- Hf2Ni2Cu3 (C2/m): r2SCAN interband ε2 (0.5 eV) 84, interband ε2 (0.75 eV) 56, interband ε2 (1 eV) 40, interband ε2 (1.25 eV) 33, interband ε2 (1.5 eV) 25, interband ε2 (2 eV) 18
- Fr3ZnF6 (Fm-3m): r2SCAN interband ε2 (3 eV) 0.68, interband ε2 (5 eV) 0.01
- LaMg2P2 (P-3m1): r2SCAN interband ε2 (0.5 eV) 0.75, interband ε2 (0.75 eV) 2.5, interband ε2 (1 eV) 4.3, interband ε2 (1.25 eV) 7.3, interband ε2 (1.5 eV) 3.0, interband ε2 (2 eV) 2.4
- Y2Ni4RhSi3 (P-4m2): r2SCAN interband ε2 (0.5 eV) 79, interband ε2 (0.75 eV) 36, interband ε2 (1 eV) 31, interband ε2 (1.25 eV) 23, interband ε2 (1.5 eV) 20, interband ε2 (2 eV) 17
- PtSbSe (P3m1): r2SCAN interband ε2 (0.5 eV) 2.8, interband ε2 (0.75 eV) 26, interband ε2 (1 eV) 24, interband ε2 (1.25 eV) 27, interband ε2 (1.5 eV) 24, interband ε2 (2 eV) 30
- Nd2Ni12P7 (P-6): r2SCAN interband ε2 (0.5 eV) 92, interband ε2 (0.75 eV) 53, interband ε2 (1 eV) 42, interband ε2 (1.25 eV) 30, interband ε2 (1.5 eV) 20, interband ε2 (2 eV) 14
- Sr2MgGa3Sn4 (P-4m2): r2SCAN interband ε2 (3 eV) 17, interband ε2 (5 eV) 4.3
- Sc2Rh3Si (R-3m): r2SCAN interband ε2 (0.5 eV) 49, interband ε2 (0.75 eV) 33, interband ε2 (1 eV) 31, interband ε2 (1.25 eV) 37, interband ε2 (1.5 eV) 35, interband ε2 (2 eV) 29
- MgAuIn (P-62m): r2SCAN interband ε2 (3 eV) 12, interband ε2 (5 eV) 2.9
- SrAu2Ga2 (I4/mmm): r2SCAN interband ε2 (0.5 eV) 58, interband ε2 (0.75 eV) 35, interband ε2 (1 eV) 18, interband ε2 (1.25 eV) 22, interband ε2 (1.5 eV) 25, interband ε2 (2 eV) 14
- Zr4SiN2 (Cmcm): r2SCAN interband ε2 (3 eV) 12, interband ε2 (5 eV) 7.6
- Sr2YAu4Ga3 (P-4m2): r2SCAN interband ε2 (3 eV) 6.7, interband ε2 (5 eV) 5.1
- Hf3Ru2Cu (P4/mmm): r2SCAN interband ε2 (3 eV) 12, interband ε2 (5 eV) 14
- V6SiC3 (P21/m): r2SCAN interband ε2 (0.5 eV) 77, interband ε2 (0.75 eV) 53, interband ε2 (1 eV) 39, interband ε2 (1.25 eV) 34, interband ε2 (1.5 eV) 30, interband ε2 (2 eV) 23
- Nb2P (Pnma): r2SCAN interband ε2 (0.5 eV) 98, interband ε2 (0.75 eV) 66, interband ε2 (1 eV) 51, interband ε2 (1.25 eV) 35, interband ε2 (1.5 eV) 25, interband ε2 (2 eV) 22
- ScTiCu4ZnGa (P4/mmm): r2SCAN interband ε2 (3 eV) 12, interband ε2 (5 eV) 14